First-principles data

Mo (space group Im3̄m, cubic), Cl bound to a monovacancy, vacancies in thermal equilibrium, HCl and H₂ partial pressures of 1 bar each, neglecting compound formation by PBEsol on rescaled r2SCAN geometries (remark: not checked against measurements) → log₁₀ solubility of Cl (Cl/host atomic ratio) at 100 °C -52.3, log₁₀ solubility of Cl (Cl/host atomic ratio) at 400 °C -30.7, log₁₀ solubility of Cl (Cl/host atomic ratio) at 800 °C -20.6